DFT (PBE) predicts that neutral Cu at an interstitial site in B3 aluminum monophosphide (supercell size: 54 atoms, chemical potential limit: P-rich) (remark: doubtful: it includes the strain energy of another functional's geometry) has an E_form of 1.7 eV.